Calculated properties

DFT (PBEsol) predicts that Sn substituting for Ga (site 2 of 2) in VGa3 (I4/mmm) (1 in 27) has a substitution energy of 1.11 eV.
hybrid DFT (HSE06) gives K4Li3AgSe4 (I-42m) (remark: doubtful: it includes the strain energy of another functional's geometry) an energy of mixing from KAgSe and KLiSe in the P4/nmm structure of -2.369 meV/atom.
DFT (r2SCAN) gives Ni incorporated on the vanadium sublattice (Ni(V)) in VTaO₄ (I4̄m2) (1 in 5) a substitution energy of 3.15 eV.
DFT (PBEsol) gives Bi₂ScAlO₆ (R3) a formation energy of -2.33 eV per atom.
DFT (r2SCAN) gives In₂Se₅ (100) (I4/m) (3.6 Å film) a work function of 6.18 eV.
PBEsol+U gives the neutral vanadium vacancy (Vac(V)) in scheelite-type scandium orthovanadate (24-atom cell) a calculated gap between filled and empty levels of 0.000 eV.
HISS gives RbSmC₂O₆ (001) (C2/c) (6.7 Å film) a largest spin moment on one atom of 4.893 μB.
SevenNet-0 (machine-learned potential) predicts that a neutral P antisite on the Sb site (P(Sb)) (site 2 of 2) in ordered InP₀.₅As₀.₂₅Sb₀.₂₅ (Cm) (32-atom cell, from the pure elements) has a formation energy of -0.20 eV.
DFT (r2SCAN) gives Sc incorporated on the In sublattice (Sc(In)) in pyrochlore indium digermanate (1 in 8) a substitution energy of -5.03 eV.
GW (G₀W₀@r2SCAN) predicts that BeNaAgSiSe₄ (I4̄) has a calculated band gap of 2.89 eV.
r2SCAN+rVV10 predicts that a 2D form of TiSnPtS₆ (Cm) (1 layer) has a hole mass (harmonic mean over directions) of 0.353 m_e.
DFT (LDA) predicts that IrCo4 (I4/mmm) has a net magnetic moment of 1.08 μB per atom.
DFT (PBEsol) gives ScRhSi₃ (100) (Cmmm) (3.9 Å film) a work function of 4.59 eV.
r2SCAN-L predicts that the (100) surface of HfGa2 (Cmmm) (7.9 Å film) (remark: doubtful: it includes the strain energy of another functional's geometry) has a surface energy of 1.51 J/m².
DFT (PBEsol) predicts that Ti₃TaNb₂Ru₆ (101̄0) (P3̄m1) (11.4 Å film) has a density of states within about 0.2 eV of the Fermi level of 0.758 states/eV per atom.
MS-PBEl gives V substituting for Nb (site 1 of 2) in NbWS4 (Cm) (1 in 6) a density of states within about 0.4 eV of the Fermi level of 0.260 states/eV per atom, a spin polarisation near the Fermi level of -14.73 %, a net spin moment of the cell of 3.042 μB and a largest spin moment on one atom of 1.371 μB.
LAK predicts that neutral interstitial He (Heᵢ) in CrB-type nickel monoboride (24-atom cell) has a density of states within about 0.4 eV of the Fermi level of 0.282 states/eV per atom.
rVV10 predicts that a 2D form of ordered GaSe₀.₇₅S₀.₂₅ (C2/m) (3 layers) (remark: doubtful) has an electron affinity of 4.50 eV.
DFT (r2SCAN) gives Si incorporated on the Sb sublattice (Si(Sb)) in NaGeSb (P6₃mc) (1 in 8) a lattice constant a of 4.046 Å, a lattice constant c of 11.44 Å, a mean distance from the doped site to its 3 nearest neighbours of 2.471 Å and a change in volume per atom of -2.812 %.
DFT (r2SCAN) predicts that MgHf₂Ni₄Al (101̄0) (P3̄m1) (7.1 Å film) has a density of states within about 0.2 eV of the Fermi level of 0.558 states/eV per atom.
hybrid DFT (HSE06) predicts that CdGa₄Bi₄S (010) (R3m) (6.6 Å film) (remark: doubtful: it includes the strain energy of another functional's geometry) has a surface energy of 0.35 J/m².
DFT (r2SCAN) predicts that Nb₁₀Sn₇ (P3̄1m) has a lattice constant a of 8.256 Å and a lattice constant c of 5.654 Å.
DFT (LDA) gives Hf incorporated on the Co sublattice (Hf(Co)) in C15 TiCo₂ (Fd3̄m) (1 in 16) a density of states within about 0.4 eV of the Fermi level of 1.416 states/eV per atom.
B3PW91 gives NaNdTiO4 (P4/nmm) (remark: doubtful) a calculated widest gap near the Fermi level of 4.123 eV.